First-principles data

crystal, symmetry, case, theory, surface energy [J m⁻²]
Zn2ScAlO5, "P63/mmc, no. 194", (10-10) slab, DFT-r2SCAN, 1.19
Ca2Ir2In, "Immm, no. 71", (001) slab, DFT-PBEsol, 0.90
Ba2PbSbO6, R-3, (0001) surface, DFT-r2SCAN, 0.51
Ca2Ta2O7, Fd-3m, (211) surface, DFT-r2SCAN, 1.79
Li3BaYCd2Sb4, P3m1, (0001) surface, DFT-r2SCAN, 0.39
Zr12O23, P1, (001) surface, DFT-r2SCAN, 1.33
Hg2PoSe, "Cmmm, no. 65", (201) slab, r2SCAN+rVV10, 0.20
KBaAu4, "P6/mmm, no. 191", (10-12) slab, DFT-r2SCAN, 0.46
AlBS3, Cc, (010) surface, r2SCAN+rVV10, 0.42
LiAuGe2Cl6, "Pa-3, no. 205", (210) slab, DFT-r2SCAN, 0.14
Be2SiS4, "I-4, no. 82", (110) slab, DFT-r2SCAN, 0.79
RuOs3Si4, "Im-3m, no. 229", (100) slab, DFT-r2SCAN, 1.98
Ta2CSe2, "P-3m1, no. 164", (0001) slab, r2SCAN+D4, 0.16
La5AuTe4, "I4/m, no. 87", (310) slab, DFT-r2SCAN, 0.52
Mg2SnGeP4, "I-4, no. 82", (211) slab, DFT-r2SCAN, 0.90
Rb2HfO3, "P21/m, no. 11", (10-1) slab, DFT-r2SCAN, 0.24